Relaxed structures from a DFT study of interstitial O at the C core of the 90° Shockley partial in SiC (F-43m)

They can include metastable forms and reference structures, such as a clean host or a free molecule. Learned potentials proposed many of the starting structures, and made any amorphous part.

The defect in the perfect supercell (C288OSi288, charge +2, net moment 0.2 μB), relaxed in r2SCAN:
577
Lattice="16.0065 -15.0911 0 16.0065 15.0911 0 0 0 12.3218" pbc="T T T"
C 16.008 -13.205 0.001
Si 17.788 -12.573 0
C 12.447 -10.696 0
C 17.787 -10.688 0.001
Si 14.226 -10.064 0
Si 19.566 -10.057 0
C 8.891 -8.173 0
C 14.226 -8.179 0
C 19.567 -8.17 0
Si 10.67 -7.546 0
Si 16.005 -7.548 -0.001
Si 21.345 -7.539 0.001
C 10.67 -5.661 0.001
C 16.003 -5.662 0
Si 7.116 -5.028 0
Si 12.448 -5.032 -0.001
Si 17.779 -5.03 -0.001
Si 23.122 -5.008 0.013
C 28.538 -3.162 0.038
C 7.116 -3.143 0.001
C 12.446 -3.147 0
C 17.77 -3.144 0.001
C 23.027 -3.123 0.035
Si 3.567 -2.512 0.001
Si 8.894 -2.515 0
Si 14.222 -2.517 -0.001
Si 19.54 -2.51 0.004
C 3.562 -0.626 0.002
C 8.893 -0.629 0.001
C 14.224 -0.632 0
C 19.55 -0.625 0.001
C 30.242 -0.634 0.003
C 24.848 -0.55 0.036
Si 0.011 0.003 0.001
Si 5.34 0.002 0
Si 10.671 -0.003 0
Si 16 0 -0.001
Si 21.323 0.013 0.005
Si 26.657 -0.01 0.013
C 5.338 1.889 0.001
C 10.672 1.883 0.001
C 16.003 1.885 0
C 21.332 1.896 0.002
Si 7.116 2.515 0
Si 12.452 2.507 0.001
Si 17.78 2.517 0
Si 23.107 2.534 0.004
Si 28.451 2.51 0.002
C 7.116 4.404 0.001
C 12.454 4.392 0.003
C 17.784 4.403 0
C 23.114 4.414 0.001
Si 8.895 5.021 0.001
Si 14.233 5.022 0.001
Si 19.561 5.035 0
Si 24.895 5.034 0
C 8.901 6.913 0.003
C 14.235 6.91 0.003
C 19.564 6.92 0
Si 10.697 7.486 0.025
Si 16.015 7.542 0.001
Si 21.342 7.551 0
C 10.716 9.363 0.038
C 16.017 9.43 0.003
C 21.344 9.436 0.001
Si 12.497 10.028 0.019
Si 17.796 10.062 0.002
C 17.798 11.948 0.004
Si 14.295 12.573 0.026
Si 24.738 -2.402 0.127
Si 15.117 -12.577 1.541
C 15.117 -10.692 1.541
C 20.455 -10.687 1.541
Si 11.558 -10.062 1.54
Si 16.896 -10.061 1.54
C 11.559 -8.177 1.54
C 16.896 -8.175 1.54
C 22.234 -8.17 1.54
Si 8.003 -7.543 1.54
Si 13.337 -7.548 1.54
Si 18.673 -7.545 1.54
C 8.004 -5.658 1.541
C 13.336 -5.662 1.54
C 18.671 -5.659 1.539
C 24.012 -5.654 1.539
Si 9.782 -5.03 1.54
Si 15.113 -5.032 1.54
Si 20.446 -5.026 1.541
Si 25.787 -5.038 1.537
C 4.452 -3.141 1.542
C 9.781 -3.145 1.541
C 15.109 -3.147 1.54
C 25.781 -3.138 1.513
Si 6.23 -2.513 1.541
Si 11.558 -2.517 1.54
Si 16.883 -2.515 1.541
Si 27.575 -2.51 1.537
C 0.895 -0.629 1.543
C 6.227 -0.627 1.542
C 11.559 -0.631 1.541
C 16.887 -0.629 1.54
C 27.563 -0.632 1.54
Si 2.674 0.003 1.541
Si 8.005 0 1.54
Si 13.336 -0.004 1.54
Si 18.662 0.005 1.542
Si 29.348 0 1.542
C 2.67 1.888 1.541
C 8.005 1.887 1.541
C 13.339 1.881 1.541
C 18.667 1.89 1.54
C 29.343 1.882 1.54
Si 4.449 2.518 1.54
Si 9.784 2.511 1.541
Si 15.116 2.512 1.54
Si 20.443 2.524 1.542
Si 25.781 2.518 1.542
C 9.785 4.399 1.542
C 15.119 4.398 1.541
C 20.449 4.408 1.54
C 25.786 4.402 1.54
Si 6.226 5.032 1.541
Si 11.57 5.01 1.548
Si 16.897 5.03 1.54
Si 22.226 5.04 1.542
C 16.9 6.916 1.541
C 22.23 6.923 1.541
Si 8.005 7.545 1.542
Si 13.355 7.529 1.549
Si 18.678 7.548 1.54
C 18.68 9.434 1.542
Si 15.14 10.054 1.549
Si 20.458 10.064 1.541
Si 16.92 12.576 1.549
C 20.415 -3.139 1.553
Si 22.171 -2.498 1.572
C 22.206 -0.612 1.553
Si 23.973 0.05 1.572
C 23.992 1.919 1.553
C 11.578 6.891 1.558
C 13.361 9.418 1.556
C 15.15 11.941 1.559
C 16.007 -13.206 3.081
Si 17.786 -12.575 3.081
C 12.448 -10.692 3.081
C 17.786 -10.689 3.081
Si 14.227 -10.062 3.081
Si 19.564 -10.059 3.08
C 8.891 -8.173 3.081
C 14.227 -8.177 3.081
C 19.564 -8.172 3.08
Si 10.67 -7.546 3.08
Si 16.005 -7.547 3.08
Si 21.341 -7.543 3.081
C 10.67 -5.661 3.081
C 16.003 -5.662 3.08
C 21.34 -5.655 3.08
Si 7.117 -5.028 3.08
Si 12.447 -5.032 3.08
Si 17.779 -5.03 3.08
Si 23.116 -5.025 3.083
C 7.117 -3.142 3.081
C 12.445 -3.147 3.081
C 17.767 -3.144 3.084
C 23.109 -3.137 3.081
C 28.456 -3.147 3.078
Si 3.568 -2.513 3.083
Si 8.894 -2.515 3.08
Si 14.221 -2.518 3.079
Si 19.537 -2.509 3.089
Si 24.889 -2.508 3.086
C 3.561 -0.627 3.082
C 8.893 -0.629 3.081
C 14.223 -0.633 3.08
C 19.547 -0.623 3.084
C 24.888 -0.621 3.082
C 30.235 -0.632 3.081
Si 0.004 0 3.081
Si 5.339 0.002 3.081
Si 10.671 -0.002 3.08
Si 15.999 -0.001 3.079
Si 21.319 0.015 3.088
Si 26.672 0.003 3.083
C 5.337 1.889 3.081
C 10.672 1.884 3.081
C 16.003 1.884 3.08
C 21.33 1.899 3.084
C 26.673 1.885 3.08
Si 7.116 2.517 3.08
Si 12.452 2.507 3.083
Si 17.779 2.518 3.08
Si 23.105 2.537 3.089
Si 28.454 2.514 3.081
C 7.116 4.404 3.081
C 12.456 4.391 3.086
C 17.784 4.403 3.08
C 23.113 4.416 3.085
Si 8.895 5.029 3.081
Si 14.234 5.022 3.083
Si 19.561 5.036 3.08
Si 24.895 5.034 3.081
C 8.896 6.919 3.08
C 14.238 6.909 3.086
C 19.565 6.921 3.08
Si 10.677 7.54 3.083
Si 16.016 7.541 3.083
Si 21.342 7.552 3.08
C 10.675 9.435 3.077
C 16.019 9.427 3.086
C 21.345 9.436 3.081
Si 12.458 10.056 3.083
Si 17.797 10.06 3.083
C 17.799 11.947 3.087
Si 14.236 12.574 3.083
Si 15.117 -12.577 4.621
C 15.117 -10.692 4.621
C 20.454 -10.688 4.621
Si 11.558 -10.062 4.621
Si 16.895 -10.061 4.62
C 11.559 -8.177 4.621
C 16.895 -8.175 4.621
C 22.233 -8.171 4.621
Si 8.003 -7.542 4.621
Si 13.337 -7.548 4.62
Si 18.673 -7.545 4.62
C 8.004 -5.657 4.622
C 13.336 -5.663 4.621
C 18.671 -5.658 4.621
C 24.01 -5.655 4.621
Si 9.782 -5.03 4.62
Si 15.113 -5.032 4.62
Si 20.447 -5.026 4.62
Si 25.789 -5.031 4.621
C 4.456 -3.142 4.622
C 9.781 -3.145 4.622
C 15.106 -3.147 4.621
C 20.441 -3.139 4.62
C 25.786 -3.142 4.621
Si 6.231 -2.513 4.621
Si 11.558 -2.517 4.62
Si 16.878 -2.514 4.62
Si 22.217 -2.506 4.62
Si 27.569 -2.515 4.621
C 0.891 -0.63 4.622
C 6.228 -0.627 4.622
C 11.559 -0.632 4.621
C 16.884 -0.629 4.62
C 22.218 -0.62 4.62
C 27.564 -0.631 4.621
Si 2.671 0.001 4.621
Si 8.006 0.001 4.621
Si 13.337 -0.005 4.62
Si 18.657 0.007 4.62
Si 23.996 0.01 4.621
Si 29.345 -0.001 4.621
C 2.669 1.887 4.622
C 8.005 1.888 4.621
C 13.34 1.879 4.621
C 18.665 1.891 4.62
C 24 1.895 4.621
C 29.343 1.884 4.621
Si 4.448 2.517 4.621
Si 9.784 2.514 4.62
Si 15.117 2.511 4.62
Si 20.44 2.527 4.62
Si 25.782 2.518 4.621
C 9.785 4.402 4.621
C 15.122 4.396 4.621
C 20.447 4.411 4.621
C 25.785 4.402 4.621
Si 6.226 5.032 4.62
Si 11.565 5.025 4.62
Si 16.899 5.029 4.62
Si 22.224 5.045 4.621
C 11.566 6.916 4.621
C 16.903 6.914 4.621
C 22.229 6.927 4.621
Si 8.004 7.547 4.62
Si 13.347 7.54 4.621
Si 18.68 7.547 4.621
C 13.345 9.429 4.621
C 18.683 9.432 4.621
Si 15.127 10.057 4.621
Si 20.46 10.064 4.621
C 15.122 11.944 4.621
Si 16.905 12.576 4.621
C 16.007 -13.206 6.162
Si 17.786 -12.575 6.161
C 12.448 -10.692 6.162
C 17.786 -10.689 6.162
Si 14.227 -10.062 6.161
Si 19.564 -10.059 6.16
C 8.891 -8.173 6.162
C 14.227 -8.177 6.161
C 19.564 -8.172 6.161
Si 10.67 -7.546 6.161
Si 16.005 -7.547 6.16
Si 21.341 -7.543 6.16
C 10.67 -5.661 6.162
C 16.003 -5.662 6.161
C 21.34 -5.655 6.161
Si 7.117 -5.028 6.161
Si 12.448 -5.032 6.161
Si 17.779 -5.03 6.16
Si 23.116 -5.025 6.158
C 7.117 -3.142 6.162
C 12.445 -3.147 6.162
C 17.767 -3.144 6.157
C 23.109 -3.137 6.16
C 28.456 -3.147 6.165
Si 3.568 -2.513 6.159
Si 8.894 -2.515 6.161
Si 14.221 -2.518 6.161
Si 19.537 -2.509 6.152
Si 24.889 -2.508 6.155
C 3.561 -0.627 6.161
C 8.893 -0.629 6.162
C 14.223 -0.633 6.161
C 19.547 -0.623 6.157
C 24.888 -0.621 6.16
C 30.235 -0.632 6.162
Si 0.004 0 6.161
Si 5.339 0.002 6.161
Si 10.671 -0.002 6.16
Si 15.999 -0.001 6.161
Si 21.319 0.015 6.152
Si 26.672 0.003 6.159
C 5.338 1.889 6.162
C 10.672 1.884 6.161
C 16.003 1.884 6.161
C 21.33 1.899 6.157
C 26.673 1.885 6.162
Si 7.116 2.516 6.161
Si 12.452 2.507 6.158
Si 17.779 2.518 6.161
Si 23.105 2.537 6.152
Si 28.454 2.514 6.161
C 7.116 4.404 6.161
C 12.456 4.391 6.156
C 17.784 4.403 6.161
C 23.113 4.417 6.157
Si 8.895 5.029 6.16
Si 14.234 5.022 6.158
Si 19.561 5.036 6.161
Si 24.895 5.034 6.161
C 8.896 6.919 6.161
C 14.238 6.909 6.156
C 19.565 6.921 6.162
Si 10.677 7.54 6.158
Si 16.016 7.541 6.158
Si 21.343 7.552 6.161
C 10.675 9.435 6.164
C 16.019 9.427 6.156
C 21.345 9.436 6.162
Si 12.457 10.056 6.158
Si 17.797 10.06 6.159
C 17.799 11.947 6.157
Si 14.236 12.574 6.159
Si 15.117 -12.577 7.701
C 15.117 -10.692 7.702
C 20.455 -10.687 7.702
Si 11.559 -10.062 7.701
Si 16.896 -10.061 7.701
C 11.559 -8.177 7.702
C 16.896 -8.175 7.702
C 22.234 -8.17 7.702
Si 8.003 -7.543 7.701
Si 13.337 -7.548 7.701
Si 18.673 -7.545 7.701
C 8.004 -5.658 7.702
C 13.336 -5.662 7.702
C 18.672 -5.659 7.702
C 24.012 -5.654 7.702
Si 9.782 -5.03 7.701
Si 15.113 -5.032 7.7
Si 20.446 -5.026 7.699
Si 25.787 -5.038 7.704
C 4.452 -3.141 7.701
C 9.781 -3.145 7.702
C 15.109 -3.147 7.701
C 20.415 -3.139 7.688
C 25.781 -3.138 7.728
Si 6.23 -2.513 7.701
Si 11.558 -2.517 7.701
Si 16.883 -2.515 7.699
Si 22.171 -2.498 7.669
Si 27.575 -2.51 7.705
C 0.895 -0.629 7.701
C 6.227 -0.627 7.702
C 11.559 -0.631 7.702
C 16.887 -0.629 7.701
C 22.206 -0.612 7.688
C 27.563 -0.632 7.703
Si 2.674 0.003 7.701
Si 8.005 0 7.701
Si 13.336 -0.004 7.7
Si 18.662 0.005 7.699
Si 29.347 0 7.7
Si 23.973 0.051 7.67
C 2.67 1.888 7.702
C 8.005 1.887 7.702
C 13.339 1.881 7.7
C 18.667 1.89 7.701
C 23.992 1.919 7.688
C 29.343 1.882 7.702
Si 4.448 2.518 7.701
Si 9.784 2.511 7.7
Si 15.116 2.512 7.701
Si 20.443 2.524 7.699
Si 25.781 2.519 7.7
C 9.785 4.399 7.7
C 15.119 4.398 7.7
C 20.449 4.408 7.701
C 25.786 4.402 7.703
Si 6.226 5.032 7.7
Si 11.57 5.01 7.693
Si 16.897 5.03 7.701
Si 22.226 5.04 7.7
C 11.578 6.891 7.683
C 16.9 6.916 7.701
C 22.23 6.923 7.702
Si 8.005 7.545 7.699
Si 13.355 7.529 7.692
Si 18.678 7.547 7.701
C 13.361 9.418 7.686
C 18.68 9.434 7.701
Si 15.14 10.053 7.693
Si 20.458 10.064 7.701
C 15.149 11.941 7.684
Si 16.92 12.576 7.693
Si 24.738 -2.402 9.114
C 16.008 -13.205 9.242
Si 17.788 -12.573 9.242
C 12.447 -10.696 9.243
C 17.787 -10.688 9.242
Si 14.226 -10.064 9.241
Si 19.566 -10.057 9.241
C 8.891 -8.173 9.242
C 14.226 -8.179 9.242
C 19.567 -8.17 9.242
Si 10.67 -7.546 9.241
Si 16.005 -7.548 9.241
Si 21.345 -7.539 9.239
C 10.67 -5.661 9.242
C 16.003 -5.662 9.242
C 21.349 -5.65 9.245
Si 7.116 -5.028 9.242
Si 12.448 -5.032 9.241
Si 17.779 -5.03 9.241
Si 23.122 -5.008 9.228
C 28.537 -3.162 9.204
C 7.116 -3.143 9.242
C 12.446 -3.147 9.242
C 17.77 -3.144 9.24
C 23.028 -3.123 9.206
Si 3.567 -2.512 9.241
Si 8.894 -2.515 9.241
Si 14.222 -2.517 9.241
Si 19.54 -2.51 9.236
C 3.562 -0.626 9.242
C 8.893 -0.629 9.242
C 14.224 -0.632 9.241
C 19.55 -0.625 9.239
C 30.242 -0.634 9.24
C 24.848 -0.549 9.206
Si 0.011 0.003 9.241
Si 5.34 0.002 9.241
Si 10.671 -0.003 9.241
Si 16 0 9.241
Si 21.323 0.013 9.235
Si 26.657 -0.01 9.229
C 5.338 1.889 9.242
C 10.672 1.883 9.241
C 16.003 1.885 9.241
C 21.332 1.896 9.24
C 26.671 1.876 9.246
Si 7.116 2.515 9.241
Si 12.452 2.507 9.24
Si 17.78 2.517 9.241
Si 23.107 2.534 9.237
Si 28.451 2.51 9.24
C 7.116 4.404 9.242
C 12.454 4.392 9.239
C 17.784 4.403 9.241
C 23.114 4.414 9.241
Si 8.895 5.021 9.241
Si 14.233 5.022 9.24
Si 19.561 5.035 9.241
Si 24.896 5.034 9.242
C 8.901 6.913 9.239
C 14.235 6.91 9.239
C 19.564 6.92 9.242
Si 10.697 7.486 9.216
Si 16.015 7.542 9.24
Si 21.342 7.551 9.242
C 10.716 9.363 9.204
C 16.017 9.43 9.239
C 21.344 9.436 9.242
Si 12.497 10.028 9.223
Si 17.796 10.062 9.241
C 17.798 11.948 9.24
Si 14.295 12.573 9.217
Si 15.117 -12.582 10.782
C 15.114 -10.697 10.782
C 20.458 -10.682 10.782
Si 11.558 -10.063 10.782
Si 16.895 -10.063 10.781
C 11.559 -8.178 10.782
C 16.895 -8.177 10.782
C 22.243 -8.157 10.782
Si 8.002 -7.543 10.782
Si 13.337 -7.548 10.781
Si 18.673 -7.545 10.781
C 8.004 -5.658 10.782
C 13.336 -5.663 10.782
C 18.672 -5.658 10.781
C 24.064 -5.604 10.781
Si 25.907 -5.282 10.781
Si 9.782 -5.03 10.781
Si 15.113 -5.032 10.781
Si 20.447 -5.025 10.781
O 26.462 -3.619 10.781
C 4.452 -3.141 10.783
C 9.781 -3.145 10.782
C 15.11 -3.147 10.782
C 20.422 -3.139 10.781
C 25.324 -2.816 10.781
Si 6.229 -2.513 10.782
Si 11.559 -2.517 10.781
Si 16.884 -2.515 10.781
Si 22.181 -2.496 10.781
Si 27.845 -2.542 10.782
C 27.534 -0.699 10.782
C 0.897 -0.627 10.783
C 6.227 -0.627 10.783
C 11.559 -0.631 10.782
C 16.888 -0.629 10.781
C 22.21 -0.615 10.781
Si 2.676 0.004 10.782
Si 8.005 0 10.782
Si 13.337 -0.004 10.781
Si 18.663 0.004 10.781
Si 23.975 0.04 10.781
Si 29.355 -0.012 10.782
C 2.671 1.89 10.783
C 8.004 1.887 10.782
C 13.339 1.881 10.782
C 18.668 1.889 10.781
C 23.994 1.911 10.782
C 29.335 1.869 10.782
Si 4.45 2.519 10.782
Si 9.784 2.51 10.781
Si 15.116 2.512 10.781
Si 20.444 2.523 10.781
Si 25.781 2.518 10.782
C 9.785 4.397 10.782
C 15.119 4.398 10.782
C 20.449 4.407 10.782
C 25.785 4.401 10.782
Si 6.231 5.035 10.781
Si 11.569 5.01 10.781
Si 16.897 5.03 10.781
Si 22.226 5.04 10.782
C 11.572 6.895 10.782
C 16.899 6.916 10.782
C 22.23 6.923 10.782
Si 8.018 7.542 10.781
Si 13.352 7.528 10.782
Si 18.678 7.548 10.782
C 13.357 9.421 10.782
C 18.68 9.434 10.782
Si 15.14 10.056 10.782
Si 20.458 10.064 10.782
C 15.143 11.945 10.782
Si 16.92 12.577 10.782
C 21.349 -5.65 12.318
C 26.671 1.876 12.319
